DFT results

Compound  System  Theory  Remark  Result
gas-phase reaction SiMe(OMe)3 + H2O → Si(OH)(OMe)3 + CH4  -  ωB97M-V//PBE0-D3(BJ)  not checked against measurements; the barrier from the reactants' complex may be much higher  activation enthalpy at 298 K (one step, from separated reactants) 164.3 kJ/mol; Gibbs energy of activation at 298 K and 1 bar (one step, from separated reactants) 218 kJ/mol; Gibbs energy of activation at 500 K and 1 bar (one step, from separated reactants) 253 kJ/mol; Gibbs energy of activation at 700 K and 1 bar (one step, from separated reactants) 288 kJ/mol
gas-phase reaction MoO2Br2 + B(OH)(OSiH3)2 → MoO(OB(OSiH3)2)(OH)Br2  second reactant: a molecular model of boron's hydroxyl; surface modeled: silica  PBE0-D3(BJ)//ωB97X-D3(BJ)  not checked against measurements; part of the path wasn't followed, so the barrier may be higher  activation enthalpy at 298 K (from separated reactants, singlet path) 76.9 kJ/mol
the gas-phase reaction InH2(NHMe) → InH + MeNH2  -  PBE0-D3(BJ)  not checked against measurements  activation enthalpy at 298 K (one step) 190.0 kJ/mol; activation entropy at 298 K and 1 bar (one step) 5 J/(mol K)
gas-phase reaction Al(CH3)I2 → AlI + CH3I  -  RPBE//PBE0-D3(BJ)  the same calculation in ωB97M-V missed its lab check on main-group barriers  activation enthalpy at 298 K (one step) 334.9 kJ/mol
gas-phase reaction HfBr4 + H2S → HfBr3(SH) + HBr  -  ωB97M-V//PBE0-D3(BJ)  not checked against measurements; the barrier from the reactants' complex may be much higher  activation enthalpy at 298 K (one step, from separated reactants) 70.6 kJ/mol; Gibbs energy of activation at 298 K and 1 bar (one step, from separated reactants) 110 kJ/mol; Gibbs energy of activation at 500 K and 1 bar (one step, from separated reactants) 137 kJ/mol; Gibbs energy of activation at 700 K and 1 bar (one step, from separated reactants) 164 kJ/mol
abstraction WCl5(g) + CH3(g) → WCl4(g) + CH3Cl(g)  -  PBE0-D3(BJ)//ωB97X-D3(BJ)  the same calculation in ωB97M-V missed its lab check on activation energies; strong spin-orbit coupling is left out  activation enthalpy at 298 K (from separated reactants, triplet path) -3.7 kJ/mol
the gas-phase protolysis TaI5 + HCl → TaClI4 + HI  -  CCSD(T)//ωB97X-D3(BJ)  the same calculation in ωB97M-V missed its lab check on activation energies; its basis overbinds saddles with such heavy atoms, so the barrier is probably too low  activation enthalpy at 298 K (from separated reactants, singlet path) 14.5 kJ/mol
gas-phase reaction MoCpH(CO)3 + NH3 → MoCp(NH2)(CO)3 + H2  -  ωB97M(2)//PBE0-D3(BJ)  not checked against measurements; the barrier from the reactants' complex may be much higher  activation enthalpy at 298 K (one step, from separated reactants) 280.0 kJ/mol